First-principles data

r2SCAN with HSE06 band edges gives Si on O's site in ZnInGaO4 (space group R3m) (on the 3a site with 1 Zn + 3 In neighbours at a mean 2.13 Å) (remark: a lower state may be missing; a further charge may be stable) a highest thermodynamically stable charge state of 6 e and a lowest thermodynamically stable charge state of 3 e.

r2SCAN+rVV10 predicts that one He atom in glassy SiO2 of low density (at rest in the lowest-energy site of one cell, centered 3.11 Å from the nearest atom of the pristine glass, shortest contact He–O 3.12 Å) (remark: the glass is a bond-switching model) has a Bader effective charge of helium of -0.01 e, a maximum host-atom displacement of 0.01 angstrom and a glass-network distortion energy ΔE_dist of 0.00 eV.